{"formula": "Tb3GaTe2", "sg": "C2/m", "xc": "r2SCAN+rVV10", "mean atomic volume [Å³/atom]": 28.2}
{"formula": "RbMn₄O₈", "sg": "C2/m", "xc": "r2SCAN", "mean atomic volume [Å³/atom]": 10.8}
{"formula": "Ti24Mo8C24N", "sg": "Pm", "case": "no spin", "xc": "r2SCAN", "mean atomic volume [Å³/atom]": 11.1}
{"formula": "Ag2HgSnSe2S2", "sg": "Pc", "xc": "HSE06", "mean atomic volume [Å³/atom]": 26.7}